r2SCAN+rVV10 with HSE06 band edges gives Fm-3m CaS(100) on P4/nmm AgLaOS(102) a valence offset (film less substrate) of -0.657 eV and a conduction offset (film less substrate) of 0.345 eV. r2SCAN+rVV10 with HSE06 band edges gives LiCl(100)/ScTaO4(110) a valence offset (film less substrate) of 0.411 eV and a conduction offset (film less substrate) of 2.51 eV.